DFT results

CdS (cadmium monosulfide) (P63mc, hexagonal); PBE+U; mean electron mass 0.13 electron masses [experiment: CdS (phase not stated): electron mass 0.21 m_e (weighted average over directions)]
SnGeS3Se (P1), -1.5% biaxial strain in the (001) plane; rSCAN; volume 27.1 Å³ per atom